We ran rev-vdW-DF2 on the reaction RhF6* → RhF5* + F* on Si-terminated MnP-type RhSi(011) (axes b < a < c) precovered with 20.2 Rh per nm² (1.58 nm² cell) and found that its Rh–F distance in the transition state, breaking bond is 2.75 Å, its modulus of the imaginary harmonic frequency of the transition structure on a rigid slab is 52 cm^-1, its net Bader charge of the adsorbate at the transition state is -1.81 e and its ΔZPE‡ (forward) is -0.01 eV.

When the gas-phase dissociation Pt(CO)3(CNMe)⁺ → Pt(CO)2(CNMe)⁺ + CO (CNMe: methyl isocyanide) is calculated with ωB97M-V//ωB97X-D3(BJ) (remark: not checked against measurements; far from the other functionals), the fragmentation energy at 0 K is 0.59 eV.